When Rb2MgHf2O6 (R-3) is calculated with r2SCAN, the closest Hf–O contact distance is 2.06 Å, the closest Mg–O contact distance is 2.15 Å and the closest Rb–O contact distance is 2.86 Å. We ran r2SCAN on BaBPO5 (P3221) and found that its closest B–O contact distance is 1.44 Å, its closest P–O contact distance is 1.50 Å and its closest Ba–O contact distance is 2.68 Å. We ran r2SCAN+U on quadruple perovskite SrCu3Ti4O12 and found that its closest Ti–O contact distance is 1.97 Å, its closest Cu–O contact distance is 1.98 Å and its closest Sr–O contact distance is 2.64 Å. We ran r2SCAN on Li2Cu2ZrS4 (C2/m) and found that its closest Cu–S contact distance is 2.26 Å, its closest Li–S contact distance is 2.53 Å and its closest Zr–S contact distance is 2.58 Å.